DFT results

A nanosheet of ordered WSe0.5Te1.5 (Cm) (3-layer) was studied in HSEsol, where its theoretical energy gap equals 1.06 eV. Within MGGAC, NiPd2Ge4 (R-3m) is found to have a theoretical energy gap of 0.00 eV. The (001) face of Ba2Se3 (P-1) (19.5-Å-thick slab) was studied in PBEsol, where its theoretical energy gap equals 1.41 eV. Within WC, the (101) face of Zn3Au2Nb (P4/mmm) (8.3-Å-thick slab) is found to have a theoretical energy gap of 0.00 eV. The (11-20) face of AlAgY (P-6m2) (4.6-Å-thick slab) was studied in HSE06, where its theoretical energy gap equals 0.00 eV. Mg4Zn3HgF8 (R-3m) was studied in r²SCAN+SOC, where its theoretical energy gap equals 0.00 eV. Cd4ZnSeS4 (P1) was studied in PBEsol, where its theoretical energy gap equals 1.01 eV. A (100) film of Zr2PdNi2 (about 10 Å thick (on the ordered crystal's own axes), with Fe for the outermost Ni) was studied in r2SCAN, where its theoretical energy gap equals 0.00 eV. The (010) face of CaO2 (calcium peroxide) (C2/c) (3.5-Å-thick slab) was studied in HSE06, where its theoretical energy gap equals 4.56 eV. Within HSE06, the (11-20) face of NaBC (P63/mmc) (7.0-Å-thick slab) is found to have a theoretical energy gap of 1.75 eV. Within r²SCAN+rVV10, the (100) face of RhIr2Cr (I-4m2) (3.8-Å-thick slab) (remark: doubtful) is found to have a theoretical energy gap of 0.00 eV. Within LDA, the (110) face of CrMo4 (I4/m) (14.6-Å-thick slab) is found to have a theoretical energy gap of 0.00 eV.